Computed values

[DFT-HSE06] Ga₄Sr₃(010) surface (space group Immm, No. 71), 7.1 Å thick film (remark: doubtful: it includes the strain energy of another functional's geometry): specific surface energy = 0.8 J/m²
[DFT-r2SCAN] mitrofanovite Pt3Te4 (space group R-3m), (11-20) surface, 10.0 Å film: specific surface energy = 0.9 J/m²
[SevenNet-0 (machine-learned potential)] ordered Rb₀.₅K₀.₅BiO₂(100) surface (space group C2, No. 5), 16.3 Å thick film: specific surface energy = 0.4 J/m²
[optPBE-vdW] AlCo₂Ta₂Sb(110) surface (space group I4̄2d, No. 122), 10.2 Å thick film (remark: doubtful: it includes the strain energy of another functional's geometry): specific surface energy = 2.3 J/m²
[DFT-HSE06] CaGa4 (space group C2/m), (010) surface, 12.1 Å film (remark: doubtful: it includes the strain energy of another functional's geometry): specific surface energy = 0.9 J/m²
[DFT (LDA)] RhCa₂F₈(100) surface (space group C2/m, No. 12), 9.0 Å thick film (remark: doubtful: it includes the strain energy of another functional's geometry): specific surface energy = 0.6 J/m²
[PET-OMAD-S (machine-learned potential)] Ca2RuSi2 (space group C2/m), (001) surface, 8.8 Å film: specific surface energy = 0.9 J/m²
[DFT-r2SCAN] Mn₂SrF₆(101̄1) surface (space group P3̄1m, No. 162), 3.5 Å thick film: specific surface energy = 0.5 J/m²
[DFT-HSE06] Ni₃Ti₃Ge₂Si(101̄0) surface (space group P6̄2m, No. 189), 5.3 Å thick film (remark: doubtful: it includes the strain energy of another functional's geometry): specific surface energy = 2.5 J/m²
[MACE-MPA-0 (machine-learned potential)] V₂Nb₄C₃(101̄0) surface (space group P31m, No. 157), 9.1 Å thick film: specific surface energy = 2.8 J/m²
[DFT-HSE06] AlIn₂P₃(010) surface (space group Cm, No. 8), 12.2 Å thick film: specific surface energy = 0.8 J/m²
[HISS+SOC] VPbAsO₆(112̄0) surface (space group P312, No. 149), 7.5 Å thick film (remark: doubtful: it includes the strain energy of another functional's geometry): specific surface energy = 0.3 J/m²
[r²SCAN+rVV10] Z phase (CrNbN), (101) slab, 5.5 Å thick film: specific surface energy = 4.0 J/m²
[PBEsol+D3(BJ)] Bi₂ZnO₄(010) surface (space group C2/m, No. 12), 8.5 Å thick film (remark: doubtful: it includes the strain energy of another functional's geometry): specific surface energy = 1.2 J/m²
[r²SCAN+SOC] Cu₃Au(100) surface (space group I4/mmm, No. 139), 5.6 Å thick film (remark: doubtful: it includes the strain energy of another functional's geometry): specific surface energy = 1.5 J/m²
[MACE-MPA-0 (machine-learned potential)] AlCo₂Ti₃(110) surface (space group P4/mmm, No. 123), 4.0 Å thick film: specific surface energy = 1.7 J/m²
[PET-MAD-S 1.6 (machine-learned potential)] CaPd2Sn (space group Pmmn), (010) surface, 10.2 Å film: specific surface energy = 1.2 J/m²
[r²SCAN+D3(BJ)-ATM+SOC] Bi₄Y₅Se(100) surface (space group I4/m, No. 87), 4.8 Å thick film (remark: doubtful: it includes the strain energy of another functional's geometry): specific surface energy = 0.9 J/m²
[DFT (LDA)] SrO₃(100) surface (space group Aea2, No. 41), 11.7 Å thick film (remark: doubtful: it includes the strain energy of another functional's geometry): specific surface energy = 0.6 J/m²
[SevenNet-l3i5 (machine-learned potential)] AlTi₃O(110) surface (space group Cmcm, No. 63), 5.8 Å thick film: specific surface energy = 1.5 J/m²
[optPBE-vdW] Zn₄RuLa₂(100) surface (space group P4/nmm, No. 129), 3.5 Å thick film (remark: doubtful: it includes the strain energy of another functional's geometry): specific surface energy = 1.1 J/m²
[HISS] Cs3K2AuAs2 (space group R-3m), (11-20) surface, 11.9 Å film (remark: doubtful: it includes the strain energy of another functional's geometry): specific surface energy = 0.3 J/m²
[DFT-HSE06] Zn₃AgRh₂(110) surface (space group P4/mmm, No. 123), 8.6 Å thick film (remark: doubtful: it includes the strain energy of another functional's geometry): specific surface energy = 1.5 J/m²
[GAM] Mn₂TiO₆(101̄0) surface (space group P3̄1m, No. 162), 16.5 Å thick film (remark: not the ground state; doubtful: it includes the strain energy of another functional's geometry): specific surface energy = 1.3 J/m²
[PET-OMat-S (machine-learned potential)] NiNaO₂(010) surface (space group Pmmn, No. 59), 11.3 Å thick film: specific surface energy = 0.3 J/m²
[DFT-PBEsol] Al₃PdSr(100) surface (space group I4mm, No. 107), 10.8 Å thick film: specific surface energy = 1.1 J/m²
[DFT-r2SCAN] Heusler SnRu₂Mn(110) surface, 6.5 Å thick film (remark: not the ground state): specific surface energy = 1.9 J/m²
[DFT-r2SCAN] CsZnAs (space group P-6m2), (11-20) surface, 6.3 Å film: specific surface energy = 0.4 J/m²
[WC] Li2BaAs2 (space group I4/mmm), (100) surface, 13.5 Å film (remark: doubtful: it includes the strain energy of another functional's geometry): specific surface energy = 0.9 J/m²
[r²SCAN+D3(BJ)-ATM] NbCuO₃(010) surface (space group P1̄, No. 2), 4.5 Å thick film: specific surface energy = 0.8 J/m²
[DFT-r2SCAN] CuNa₂CsS₂(100) surface (space group I4/mmm, No. 139), 9.9 Å thick film (remark: doubtful: it includes the strain energy of another functional's geometry): specific surface energy = 0.4 J/m²
[r²SCAN+SOC] PdIrGe₂(100) surface (space group Pmn2₁, No. 31), 3.6 Å thick film: specific surface energy = 1.1 J/m²